Computed values

Compound, Space group, Theory, Remark, Result
Ga₂YLa, P4/mmm, DFT (r2SCAN), -, states at the Fermi level 0.48 per eV per atom
C13H12CuN2O8, P-1, r2SCAN+rVV10 shifted to the HSE06 gap, -, refractive index at 589 nm (at 32° from a) 1.47; refractive index at 589 nm (at 12° from c) 1.85; refractive index at 589 nm (at 21° from b) 1.89
Ni₂V₂NbTa, Amm2, DFT (r2SCAN), "metallic, and in good metals electrons carry most of the heat", bulk over shear modulus 2.43; longitudinal sound speed 5.81 km/s; transverse sound speed 3.00 km/s; mean sound speed 3.35 km/s; Debye temperature 416 K; minimum lattice thermal conductivity 1.1 W/(m K)
BiSnSr₂P, P2₁/m, r2SCAN+rVV10, -, field gradient Vzz (P) 6.86 ×10²¹ V/m²; field gradient's asymmetry (P) 0.01
Ga₄In₃AuBa₂, P4̄m2, DFT (r2SCAN), -, colour CIELAB (L*) 81; colour CIELAB (a*) 0.00; colour CIELAB (b*) 2; colour CIELAB (C*) 2
NiHo₅Sb₂, Pnma, r2SCAN+rVV10, -, "electrons per atom (filled shells, Ho 5d) 2.2; band centre from the Fermi level (filled shells, Ho 5d) -2.05 eV; electrons per atom (filled shells, Ni 3d) 8.8; band centre from the Fermi level (filled shells, Ni 3d) -2.30 eV; electrons per atom (filled shells, Sb 5s) 1.5; band centre from the Fermi level (filled shells, Sb 5s) -10.02 eV"
Zr₄NS, I4₁md, DFT (r2SCAN), -, resistivity times mean free path along worst axis 25.0 ×10⁻¹⁶ Ω m²
Al₃Ru, P4₂/mnm, r2SCAN + SOC, -, r2SCAN gap with the coupling 0.26 eV